Calculated properties

Compound; Space group; Functional; Spectral reflectance R(λ) at 450 nm [%]; Spectral reflectance R(λ) at 550 nm [%]; Spectral reflectance R(λ) at 633 nm [%]; Spectral reflectance R(λ) at 650 nm [%]
Y3ScRh8; R3m; r2SCAN; 68; 62; 70; 70
Ti2AlB2; P4/mbm; r2SCAN; 53; 51; 52; 53
NaEuPt2P2; P63/mmc; r2SCAN; 49; 51; 52; 51
TiTaMnRu; P4mm; r2SCAN; 61; 59; 57; 57